Calculated properties

Compound	Space group	Case	Method	Result
Al2As2GaP	Imm2, #44	-	WC	computed Eg^dir 1.419 eV
O8TiV2Zr	C222, #21	uniaxially strained by -1.5% along [100]	PET-OMat-S (machine-learned potential)	elastic strain energy 1.176 meV atom⁻¹; σ (uniaxial, tension positive) -2.033 GPa
Cd2SeTe	P3m1, #156	-	PET-OMat-S (machine-learned potential)	relative energy E_rel (reference: R3m structure) 1.01 meV atom⁻¹
Pb3Si5	Amm2, #38	using the Sn3Si5 cell parameters	r2SCAN meta-GGA	N(E) within ~0.2 eV of EF 0.179 states/eV per atom
GeO6Ti2	C2, #5	-	DFT (PBE)	E_form -2.6 eV atom⁻¹
BiCuO2	P4mm, #99	-	PBE+D3(BJ)	C13 41.27 GPa; C33 67.28 GPa; C44 11.18 GPa; VRH Poisson's ratio 0.358; polycrystalline longitudinal sound velocity 3.310 km s⁻¹; polycrystalline shear wave velocity 1.555 km s⁻¹
BaO9Sr2Ti3	P-3m1, #164	-	mBJ	me* 0.80 m_0
AgBiEu	P63/mmc, #194	+2% equibiaxial strain in (0001)	DFT (PBEsol)	out-of-plane strain normal to (0001) -2.778 %
SrBiO2I	Cmcm	-	r2SCAN meta-GGA	me* 0.56 m_0
O6PbSnSr2	I4/m, #87	6 GPa	DFT (PBE)	me* 0.27 m_0
hafnium ditelluride (HfTe2)	P-3m1, #164	uniaxially strained by +2.4% along [0001]	PBE+D3(BJ)	mean atomic volume 29 Å³/atom
O8ScTa2Y	P2, #3	+1.5% equibiaxial strain in (001)	DFT (PBEsol)	mean atomic volume 12 Å³/atom